Within DFT-r2SCAN, Mg2Pt3In2 [R-3m] is found to have an average Bader volume of Mg of 6.3 Å^3, an average Bader volume of Pt of 27.5 Å^3 and an average Bader volume of In of 17.0 Å^3. Within r²SCAN+rVV10, C<sub>8</sub>H<sub>5</sub>Mn<sub>2</sub>NO<sub>8</sub> [P-1] is found to have an average Bader volume of N of 11.8 Å^3, an average Bader volume of H of 3.7 Å^3, an average Bader volume of Mn of 10.3 Å^3, an average Bader volume of C of 7.2 Å^3 and an average Bader volume of O of 16.1 Å^3. V<sub>11</sub>AlSr<sub>2</sub>O<sub>22</sub> [Amm2] was studied in r²SCAN+U, where its average Bader volume of Sr equals 16.3 Å^3, its average Bader volume of Al equals 3.6 Å^3, its average Bader volume of V equals 7.5 Å^3 and its average Bader volume of O equals 11.9 Å^3. MgZn2WO6 [R3] was studied in DFT-r2SCAN, where its average Bader volume of Mg equals 4.7 Å^3, its average Bader volume of Zn equals 9.4 Å^3, its average Bader volume of W equals 8.6 Å^3 and its average Bader volume of O equals 12.4 Å^3.